Computed values

With rMS-RPBEl, we obtain for the (100) face of WVO₄ in P-42₁m, #113 (9.4 Å thick) (remark: doubtful: it includes the strain energy of another functional's geometry) a surface energy per unit area of 0.83 J/m^2.

With DFT-r2SCAN, we obtain for the (100) face of Rh₄CoNi₅ in C2/m, #12 (12.8 Å thick) a magnetic moment of 1.07 μB/atom.

With DFT-r2SCAN, we obtain for the (101) face of Ta₄W₅ in I4/mmm, #139 (9.1 Å thick) a WF of 3.96 eV.

Calculations on Cl substituting for Se (next to 1 Be) in MgBeSe2 in Cm (1 in 24) with r2SCAN+D3(BJ)-ATM (remark: doubtful: it includes the strain energy of another functional's geometry) yield a ΔE_sub of 0.95 eV.

With DFT-PBEsol, we obtain for the (100) face of InGa₂P₃ in C2/m, #12 (11.9 Å thick) a conduction band minimum below the vacuum level of 4.19 eV.

Calculations on N_O in CrSnO₂ in R-3m, #166 (substituted fraction x = 1/14) with DFT-HSE06 (remark: doubtful) yield a ΔE_sub of 3.38 eV.

With DFT-r2SCAN, we obtain for Al_Ti (site 1 of 2) in Ti₂VMoC₄ in R3m, #160 (substituted fraction x = 1/8) (remark: doubtful: the cells may differ in a second way, such as a distortion that only some of them made, so their differences needn't come from the stated change) a ΔE_sub of 2.71 eV.

With DFT (LDA), we obtain for the (100) face of ScCoNiGe₂ in I-4m2, #119 (7.6 Å thick) (remark: doubtful: it includes the strain energy of another functional's geometry) a surface energy per unit area of 1.92 J/m^2.

Calculations on Ba_Ti[0] in Ba₃Ti₂SnO₉ in Cmm2, #35 (30-atom simulation cell, with respect to the elemental phases) with r2SCAN+D3(BJ)-ATM yield an energy of formation of 8.88 eV.

With DFT-r2SCAN, we obtain for Ge_Co in B2 CoAl (substituted fraction x = 1/16) a ΔE_sub of 2.48 eV.

With mTASK, we obtain for Sr₂SbAsO₆ in C2/m, #12 a CBM effective mass of 0.29 mₑ.

Calculations on the (11-20) face of Ni₂AuSn₄ in R-3m, #166 (8.4 Å thick) with DFT-r2SCAN yield a WF of 4.61 eV.

Calculations on Y substituting for Ti in Ti2Ag in I4/mmm (1 in 18) with DFT-r2SCAN yield a ΔE_sub of 0.77 eV.

With HISS, we obtain for Pd₃Au₈ in C2/m, #12 an average DOS within approximately ±0.4 eV of the Fermi level of 0.203 states/eV per atom.

With DFT-HSE06, we obtain for v_W[0] in ordered Mo₀.₅W₀.₅STe in P-6m2, #187 (supercell size: 24 atoms) (remark: doubtful: the moment doesn't fit the electron count, so bands are partly filled on this k-mesh) a theoretical E_LUMO − E_HOMO of 0.000 eV, a total spin moment per cell of 1 Bohr magnetons and a highest spin moment of any atom of 0.078 Bohr magnetons.

With DFT-r2SCAN, we obtain for a neutral As vacancy in Y6SiAs2Se3 in C2/m (36-atom cell) a mean outward relaxation of the nearest neighbours around the defect of 0.051 Å and a displacement d_max of the most displaced host atom of 0.069 Å.

With SG4, we obtain for PdTl₂ in I4/mcm, #140 (remark: doubtful: it includes the strain energy of another functional's geometry) a formation energy per atom of -0.16 eV atom⁻¹.

With DFT-HSE06, we obtain for Zr2Sb in I4/mmm an average DOS within approximately ±0.2 eV of the Fermi level of 0.499 states/eV per atom.

Calculations on the (10-10) surface of Sc4RuCu2Ga in R-3m (6.6 Å film) with DFT-r2SCAN yield a mean nearest-neighbour distance of 2.646 Å, a separation of the film's two opposite outermost atomic planes of 5.473 Å and a shortest interatomic distance d_min of 2.495 Å.

With MS1, we obtain for the (110) face of SrMg₃La₂ in P4/mmm, #123 (11.3 Å thick) a WF of 2.94 eV.

Calculations on Sn_Hf (site 4 of 5) in Hf₅TiNbN₇ in R3m, #160 (20% Sn substitution) with DFT (LDA) yield an average DOS within approximately ±0.4 eV of the Fermi level of 0.269 states/eV per atom.

Calculations on Pt_Al[0] (site 4 of 4) in TiWPt₂Al₄ in Pmm2, #25 (32-atom simulation cell, with respect to the elemental phases) with LAK (remark: doubtful: it includes the strain energy of another functional's geometry) yield an energy of formation of 0.67 eV.

With DFT-r2SCAN, we obtain for Ga₂Al₄P₅Se in Cm, #8 (distant pair) a lattice parameter a of 13.55 Å, a unit-cell parameter b of 7.789 Å, a unit-cell parameter c of 11.70 Å and a shortest Se–Se distance of 5.487 Å.

With DFT-r2SCAN, we obtain for In_Ir in Ba₂IrO₄ in I4/mmm, #139 (substituted fraction x = 1/5) a ΔE_sub of -3.04 eV.

With DFT-PBEsol, we obtain for the (11-20) face of Co₄PtNi₂ in R3m, #160 (5.1 Å thick) (remark: doubtful: the cell isn't fully relaxed) an average DOS within approximately ±0.2 eV of the Fermi level of 1.253 states/eV per atom, a spin polarization P close to the Fermi level of -70.58 % and a highest spin moment of any atom of 1.983 Bohr magnetons.

Calculations on TaGaOCl₄ in C2, #5 with rVV10 yield a formation energy per atom of -1.71 eV atom⁻¹.

Calculations on the (010) face of TiW₂NbO₈ in Imm2, #44 (10.3 Å thick) with DFT-r2SCAN yield a WF of 4.22 eV.

Calculations on the (001) face of InNiO₃ in Pnma, #62 (10.2 Å thick) with DFT-HSE06 (remark: doubtful) yield a theoretical bandgap energy of 0.32 eV.

With PET-MAD-S 1.6 (machine-learned potential), we obtain for MgCuAgI₄ in I-4, #82 a polycrystalline transverse sound velocity of 1.228 km/s and a ΘD (elastic) of 124.9 K.

With GAM, we obtain for Sb_Te in a sheet of ordered HfS₁.₅Te₀.₅ (substituted fraction x = 1/6) (remark: doubtful) a WF of 5.09 eV.

Calculations on the (100) surface of Y2Au2Pb in P42/mnm (15.9 Å film) with HSEsol yield a WF of 3.57 eV.

Calculations on the (10-10) surface of YScN2 in R-3m (6.7 Å film) with DFT-r2SCAN yield a mean nearest-neighbour distance of 2.088 Å, a separation of the film's two opposite outermost atomic planes of 5.670 Å and a shortest interatomic distance d_min of 1.928 Å.